| Crystal | Symmetry | System | Functional | Remark | Result |
|---|---|---|---|---|---|
| hexagonal cobalt | P63/mmc | Mo substituting for Co at the basal ⟨a⟩ edge dislocation, Burgers vector b = 1/3⟨11-20⟩, dislocation line ∥ ⟨1-100⟩, glide plane (0001), defect spacing along the line 8.7 Å | r2SCAN on RPBE geometries | this method missed its lab check in other metals; relaxed with another moment than this method's; this method wrongly puts fcc cobalt below hcp | binding energy to the dislocation (positive if they attract) 0.16 eV |
| cubic silicon | Fd-3m | Cu on an interstitial site at the Shockley partial with a 90° angle between Burgers vector and dislocation line, Burgers vector 1/6⟨112⟩, line along ⟨110⟩, glide plane (111), core structure: glide set, with the single-period reconstruction, one defect per 15.4 Å of line | HSE06 on r2SCAN geometries | the same calculation in r2SCAN missed its lab check; the clean core has a lower form, which was corrected for | binding energy to the dislocation (positive if they attract, Fermi level 0.1 eV above the valence band) 0.39 eV; binding energy to the dislocation (positive if they attract, Fermi level 0.98 eV above the valence band) 0.75 eV |
| hexagonal silicon carbide | P63mc | P_Si at the C-core 90° Shockley partial in the basal plane, 4H polytype, Burgers vector 1/3⟨1-100⟩, line along ⟨11-20⟩, glide plane (0001), core structure: glide set, with the double-period reconstruction, one defect per 12.3 Å of line | DFT-r2SCAN | this method missed its lab check in Si | binding energy to the dislocation (positive if they attract, charge +1) 0.34 eV |
| cubic gallium(III) arsenide | F-43m | interstitial Zn at the core of the 90° Shockley partial dislocation with As core atoms, Burgers vector 1/6⟨112⟩, line along ⟨110⟩, glide plane (111), core structure: glide set, with the double-period reconstruction, one defect per 16.0 Å of line | HSE06 on r2SCAN geometries | the same calculation in r2SCAN missed its lab check in Si; the core shifts or is rebuilt, so it depends on the defects' spacing | binding energy to the dislocation (positive if they attract, charge 0) 1.61 eV |
| cubic metallic rhodium | Fm-3m | zirconium replacing rhodium at the 60-degree (1/2)⟨110⟩ dislocation, dislocation with b = 1/2⟨110⟩ lying along ⟨110⟩ in the (111) slip plane, defect–image distance 8.0 Å along the line | DFT-PBEsol | the same calculation in r2SCAN missed its lab check in other metals | binding energy to the dislocation (positive if they attract) 0.78 eV |
| cubic tungsten | Im-3m | Rh solute substituting for W at the edge dislocation with Burgers vector 1/2⟨111⟩, dislocation with b = 1/2⟨111⟩ lying along ⟨112⟩ in the (110) slip plane, defect–image distance 7.7 Å along the line | r2SCAN on PBEsol geometries | this method missed its lab check | binding energy to the dislocation (positive if they attract) 1.63 eV |
| cubic germanium | Fd-3m | As_Ge at the 30° Shockley partial, Burgers vector 1/6⟨112⟩, line along ⟨110⟩, glide plane (111), core structure: glide set, with its core atoms paired along the line, one defect per 16.1 Å of line | dielectric-dependent r2SCAN hybrid on r2SCAN geometries | the same calculation in r2SCAN missed its lab check in Si; an electronic state is unsure | binding energy to the dislocation (positive if they attract, charge +1) 0.17 eV |
| cubic molybdenum | Im-3m | mixed 1/2⟨111⟩ dislocation (character angle 71°) with an F interstitial, dislocation with b = 1/2⟨111⟩ lying along ⟨111⟩ in the (110) slip plane, defect–image distance 8.1 Å along the line | r2SCAN on PBEsol geometries | this method missed its lab check in other metals | binding energy to the dislocation (positive if they attract) 3.03 eV |
| cubic copper | Fm-3m | C interstitial at the 1/2⟨110⟩ edge dislocation, dislocation with b = 1/2⟨110⟩ lying along ⟨112⟩ in the (111) slip plane, defect–image distance 8.7 Å along the line | DFT-PBEsol | the same calculation in r2SCAN missed its lab check | binding energy to the dislocation (positive if they attract) 0.40 eV |
| cubic iridium | Fm-3m | platinum replacing iridium at the 60-degree (1/2)⟨110⟩ dislocation, dislocation with b = 1/2⟨110⟩ lying along ⟨110⟩ in the (111) slip plane, defect–image distance 8.1 Å along the line | r2SCAN on PBEsol geometries | this method missed its lab check in other metals | binding energy to the dislocation (positive if they attract) 0.33 eV |
| cubic aluminum | Fm-3m | Ar solute substituting for Al at the edge dislocation with Burgers vector 1/2⟨110⟩, dislocation with b = 1/2⟨110⟩ lying along ⟨112⟩ in the (111) slip plane, defect–image distance 9.8 Å along the line | RPBE on PBEsol geometries | the same calculation in r2SCAN missed its lab check | binding energy to the dislocation (positive if they attract) 1.27 eV |
| hexagonal gallium(III) nitride | P63mc | N vacancy at the threading screw dislocation (TSD) with b = c, b = [0001], u = [0001], lowest-energy core of those found, linear defect density 1/(10.4 Å) | dielectric-dependent r2SCAN hybrid on r2SCAN geometries | the same calculation in r2SCAN missed its lab check in Si | binding energy to the dislocation (positive if they attract, charge +1) 3.22 eV |
| cubic carbon | Fd-3m | Sn_C at a 60-degree perfect dislocation, Burgers vector 1/2⟨110⟩, line along ⟨110⟩, glide plane (111), core structure: glide set, with a 5/7 ring and its core atoms paired along the line, one defect per 10.1 Å of line | HSE06 on r2SCAN geometries | the same calculation in r2SCAN missed its lab check in Si | binding energy to the dislocation (positive if they attract, Fermi level 0.05 eV above the valence band) 7.76 eV; binding energy to the dislocation (positive if they attract, Fermi level 4.3 eV above the valence band) 9.22 eV |
| cubic tantalum metal | Im-3m | Bi solute substituting for Ta at the edge dislocation with Burgers vector 1/2⟨111⟩, dislocation with b = 1/2⟨111⟩ lying along ⟨112⟩ in the (110) slip plane, defect–image distance 8.0 Å along the line | RPBE on PBEsol geometries | the same calculation in r2SCAN missed its lab check | binding energy to the dislocation (positive if they attract) 0.50 eV |
| hexagonal ruthenium metal | P63/mmc | interstitial hydrogen at the basal-plane ⟨a⟩-type edge dislocation, Burgers vector b = 1/3⟨11-20⟩, dislocation line ∥ ⟨1-100⟩, glide plane (0001), defect spacing along the line 9.3 Å | r2SCAN on PBEsol geometries | this method missed its lab check in other metals | binding energy to the dislocation (positive if they attract) 0.47 eV |